Ba2SrMoO6 [C2/m] by r²SCAN (remark: without LO-TO splitting) → highest phonon wavenumber at q = 0 (without LO–TO splitting) 782 cm^-1
SrBiO3 [P21/c] by r²SCAN (remark: without LO-TO splitting) → highest phonon wavenumber at q = 0 (without LO–TO splitting) 559 cm^-1
Ba5Bi2O9(O2) [C2, No. 5] by r²SCAN (remark: has imaginary modes; without LO-TO splitting) → highest phonon wavenumber at q = 0 (without LO–TO splitting) 848 cm^-1
Fe2Ga2S5 [P-3m1] by r2SCAN+rVV10 (remark: without LO-TO splitting) → highest phonon wavenumber at q = 0 (without LO–TO splitting) 428 cm^-1
Sr3Fe2O5 [Cmmm, No. 65] by r2SCAN+U (remark: has imaginary modes; without LO-TO splitting) → highest phonon wavenumber at q = 0 (without LO–TO splitting) 563 cm^-1
YFe6Ga6 [Immm, No. 71] by r²SCAN (remark: without LO-TO splitting) → highest phonon wavenumber at q = 0 (without LO–TO splitting) 295 cm^-1
NdGaO3 [Pnma] by r²SCAN (remark: without LO-TO splitting) → highest phonon wavenumber at q = 0 (without LO–TO splitting) 695 cm^-1
MoO3 [Pc, No. 7] by r²SCAN (remark: without LO-TO splitting) → highest phonon wavenumber at q = 0 (without LO–TO splitting) 1024 cm^-1 [observed: MoO3 (Pnma): highest zone-centre phonon = 996 cm⁻¹ (298 K, b_u Mo-O stretch, infrared)]
SrMn2F6 [P-31m, No. 162] by r2SCAN+U (remark: without LO-TO splitting) → highest phonon wavenumber at q = 0 (without LO–TO splitting) 422 cm^-1
NiGaF6 [R-3, No. 148] by r2SCAN+U (remark: without LO-TO splitting) → highest phonon wavenumber at q = 0 (without LO–TO splitting) 637 cm^-1
In4Se5S [C2/m, No. 12] by r2SCAN+rVV10 (remark: has imaginary modes; without LO-TO splitting) → highest phonon wavenumber at q = 0 (without LO–TO splitting) 226 cm^-1
Ca4Ru6O19 [I23, No. 197] by r²SCAN (remark: without LO-TO splitting) → highest phonon wavenumber at q = 0 (without LO–TO splitting) 720 cm^-1
Ag3VTe4 [P-43m, No. 215] by r2SCAN+rVV10 (remark: without LO-TO splitting) → highest phonon wavenumber at q = 0 (without LO–TO splitting) 258 cm^-1
CuMn2F9 [P-3m1, No. 164] by r2SCAN+U (remark: has imaginary modes; without LO-TO splitting) → highest phonon wavenumber at q = 0 (without LO–TO splitting) 571 cm^-1
Cs7Au5O2 [Immm] by r²SCAN (remark: without LO-TO splitting) → highest phonon wavenumber at q = 0 (without LO–TO splitting) 562 cm^-1
YAgGe [F-43m, No. 216] by r²SCAN (remark: without LO-TO splitting) → highest phonon wavenumber at q = 0 (without LO–TO splitting) 177 cm^-1